crystal & symmetry & functional & result \\
\hline
rhombohedral Bi$_{2}$MgMnO$_{6}$ & R3 & r2SCAN+U & Bi RMS displacement per axis at 298 K 0.079 angstrom; Mg RMS displacement per axis at 298 K 0.073 angstrom; Mn RMS displacement per axis at 298 K 0.059 angstrom; O RMS displacement per axis at 298 K 0.083 angstrom \\
hexagonal WSe$_{2}$ (0001) with a tetragonal Bi$_{2}$O$_{2}$Se (112) overlayer & - & r2SCAN+rVV10 with HSE06 band edges & conduction band offset E$_{c}$(Bi$_{2}$O$_{2}$Se) − E$_{c}$(WSe$_{2}$) -0.71 eV \\